DFT results

Sr2SnSiO6 (space group P21) was studied in r2SCAN+rVV10, where its formation energy from the elements equals -2.78 eV atom⁻¹. Within PBEsol, orthorhombic Cd₂ZnSeTe₂ (space group Imm2, #44) is found to have a calculated band gap E_g of 0.54 eV. Within SCAN+rVV10, rhombohedral Sr₂PdCu (space group R3m, #160) is found to have a mean atomic volume of 31.5 Å3/atom. TiHfC2 (space group R-3m) was studied in HSE06, where its DOS within ~0.2 eV of E_F equals 0.100 states/eV per atom. Within r2SCAN+D4, RbF2 (space group I4/mmm) is found to have a mean atomic volume of 18.5 Å3/atom. Within r2SCAN, BaPb2SnTe4 (space group P4/mmm) is found to have a mean atomic volume of 36.8 Å3/atom. rhombohedral palladium monogermanide (space group R3̄m, #166) was studied in PET-OMAD-S (machine-learned potential), where its formation energy from the elements equals -0.32 eV atom⁻¹. tetragonal BaLa₃Pd (space group I4mm, #107) was studied in PET-OMat-S (machine-learned potential), where its G_Hill equals 10.36 GPa, its Young's modulus (Voigt–Reuss–Hill average) equals 27.22 GPa, its stiffness matrix element C11 equals 46.44 GPa, its stiffness matrix element C12 equals 19.89 GPa, its stiffness matrix element C13 equals 15.55 GPa and its stiffness matrix element C33 equals 30.68 GPa. ScPtPdIn (space group F-43m) (-3.6% biaxial strain in the (111) plane, other dimensions held) was studied in PBEsol, where its lowest optical phonon frequency at Γ (imaginary shown as negative) equals 97.75 cm^-1. Within PBEsol, trigonal KNaTeCl₆ (space group P312, #149) is found to have a bulk modulus B_0 of 11 GPa. tetragonal Ga₄SnSb₂S (space group I4̄2m, #121) was studied in PET-OMAD-S (machine-learned potential), where its formation energy from the elements equals -0.17 eV atom⁻¹. cubic HfIn₃N₄ (space group Pm3̄m, #221) (+1.6% biaxial strain in the (110) plane) was studied in PBEsol, where its DOS within ~0.2 eV of E_F equals 0.265 states/eV per atom, its energy relative to the unstrained structure equals 5.336 meV/atom and its half-trace of the in-plane stress tensor (compression negative) equals 4.180 GPa.